First-principles data

| formula | system | functional | remark | isotropic hyperfine parameter a(⁶⁹Ga) [MHz] | axial hyperfine coupling constant b of ⁶⁹Ga (with A∥ = a + 2b) [MHz] |
|---|---|---|---|---|---|
| hexagonal GaN | cadmium–cadmium defect pair (CdGa–CdGa), charge -1, spin 1/2, about Cs symmetry, nucleus: Ga with 4 N at 1.92 to 1.96 Å, 5.04 Å from the atom with the most spin, mean of 2 alike | DD-PBE0 on HSE06 geometries | the isotropic part lacks core polarization | -10.7 | 1.14 |
| monoclinic Ga2O3 | iridium-on-gallium substitution (IrGa), charge +1, spin 1/2, on the Ga site with 6 O at a mean 2.00 Å, about Cs symmetry, nucleus: Ga with 6 O at 1.92 to 2.10 Å, 3.1 Å from the atom with the most spin, mean of 2 alike | DD-PBE0 on HSE06 geometries | the isotropic part lacks core polarization | -9.03 | 0.42 |
| zinc-blende GaP | hydrogen–silicon defect pair (H_i–Si_Ga), charge +1, spin 1/2, about C3v symmetry, nucleus: Ga with 4 P at 2.34 to 2.35 Å, 2.34 Å from the atom with the most spin, mean of 3 alike | r²SCAN on HSE06 geometries | this charge is never the stable one; the isotropic part lacks core polarization; in a test radical the isotropic part was over 25% off the all-electron value | -28.3 | -2.13 |
| cubic GaAs | iridium interstitial (Ir_i), charge +2, spin 1/2, about Cs symmetry, nucleus: Ga with 1 Ir at 2.43 Å, 3 As at 2.66 to 2.74 Å and 3 Ga at 2.67 to 2.70 Å, part of the defect, 2.43 Å from the atom with the most spin | DD-PBE0 on HSE06 geometries | the isotropic part lacks core polarization | -35.7 | 1.91 |